Calculated properties

Task: estimate the MACE-MPA-0 (machine-learned potential) result for KHgTe [C2/m].
Answer: ΔH_f -0.6 eV/atom

Task: estimate the SCAN result for LuPt₅ [P6/mmm] (remark: doubtful: it includes the strain energy of another functional's geometry).
Answer: ΔH_f -0.7 eV/atom

Task: estimate the SCAN result for PdAu [Fd3̄m] (remark: doubtful: it includes the strain energy of another functional's geometry).
Answer: ΔH_f -0.1 eV/atom

Q: What does r2SCAN+rVV10 give for Ti₆IrGa₂ [P6̄2m]?
A: The ΔH_f is -0.5 eV/atom.

As measured, NbCo2 (Fd-3m) has a formation enthalpy of -13.7 kcal/mol, or -0.198 eV/atom (298 K).
Q: What does RPA@r2SCAN give for C15 NbCo₂ [Fd3̄m]?
A: The ΔH_f is -0.1 eV/atom.

Task: estimate the DFT-PBEsol result for ZnIrBr₆ [R3̄].
Answer: ΔH_f -0.5 eV/atom

Q: What does DFT-PBEsol give for BeCu₂GeS₄ [I4̄]?
A: The ΔH_f is -0.6 eV/atom.

Task: estimate the DFT-PBEsol result for Li₂InBiBr₆ [R3̄].
Answer: ΔH_f -1.2 eV/atom

Task: estimate the DFT-HSE06 result for BaEuCu₂Se₂F₂ [P4mm] (remark: doubtful: it includes the strain energy of another functional's geometry).
Answer: ΔH_f -2.2 eV/atom

Q: What does MS-B86bl give for CuAsSe₄ [C2/c] (remark: doubtful: it includes the strain energy of another functional's geometry)?
A: The ΔH_f is 0.1 eV/atom.

Q: What does HSE06+D3(BJ) give for C₉H₇P₃ [P1̄]?
A: The ΔH_f is 0.3 eV/atom.

Q: What does rev-vdW-DF2 give for Mn2GeBr6 [P-31c]?
A: The ΔH_f is -0.9 eV/atom.

Task: estimate the MACE-MPA-0 (machine-learned potential) result for Bi₂Ge₂O₇ [C2/m].
Answer: ΔH_f -1.7 eV/atom

Task: estimate the vdW-DF2 result for Hg₂SnGeBi₃P [P1] (remark: doubtful: it includes the strain energy of another functional's geometry).
Answer: ΔH_f 0.3 eV/atom

Task: estimate the DFT-HSE06 result for TaW₂Mo₁₃ [P4/mmm].
Answer: ΔH_f 0.0 eV/atom

Task: estimate the SevenNet-l3i5 (machine-learned potential) result for Rh₆IrPt [P4/mmm].
Answer: ΔH_f 0.0 eV/atom